Simulation summary

ordered Hf0.5Zr0.5S2 (space group #164), -0.8% strain applied along the [1-100] axis | LDA (VWN) (remark: doubtful) | effective mass of electrons 0.51 m_0
ordered Sn0.5Si0.5O2 (space group #14), +1.2% (001) biaxial strain | GLLB-SC | computed smallest valence-to-conduction band gap at the same k-point 4.325 eV
Fe2NiPtB4 (space group Pm), -2% biaxial strain in the (001) plane | PBEsol | volume 8.3 A^3/atom
cubic Laves phase dysprosium dialuminide | PBEsol | magnetization M 1.62 μ_B/atom; vs expt.: saturation moment per atom 3.03 μB (C15)
ZrGe2N4 (space group R3m) | HSE06 | computed smallest valence-to-conduction band gap at the same k-point 2.117 eV
Cu4O3 (space group I41/amd) | WC | magnetization M 0.10 μ_B/atom
Hf2Zr3Pb (space group #187), in the Hf2Zr3Ga lattice | PBEsol | average DOS within approximately ±0.2 eV of the Fermi level 0.719 states/eV per atom
PbGe4 (space group I-4m2) | MACE-MPA-0 (machine-learned potential) | volume 26.6 A^3/atom
BaSrZr2O6 (space group #63) | HSE06@PBE | computed band gap Eg 5.27 eV
LaZn3Si2 (space group #191), initial space group P63/m | MACE-MPA-0 (machine-learned potential) | formation energy -0.21 eV atom⁻¹
PbGe3SSe3 (space group #160) | SevenNet-0 (machine-learned potential) (remark: doubtful: it relaxed to a cell whose proportions differ from the given one's by over 8%) | volume 25.9 A^3/atom
Na6SbBi (space group P-6m2) | PBEsol | G_Hill 11.94 GPa | Young's modulus (Voigt–Reuss–Hill average) 29.65 GPa | elastic stiffness constant C11 40.93 GPa | elastic stiffness constant C12 14.96 GPa | elastic stiffness constant C13 3.94 GPa | elastic stiffness constant C33 45.01 GPa